Calculated properties

bare monoclinic ZrO2(-111), surface Zr atom (bonded to 6 O, and to Cl of the adsorbate; 1.3 Å below the adsorbate-free surface's top heavy atom; one of 3 alike) beside intact adsorbed TiCl4, coverage 0.75 per nm² | HSE06 ΔSCF on r2SCAN+rVV10 geometries (remark: its lab check passed, but had no case like this; its calibration, in a metal, may not carry over; less sure for a transition metal in a compound) | EB(Zr 3d5/2) (adsorbate-free surface E_vac = 0, calibrated to one experimental line) 186.86 eV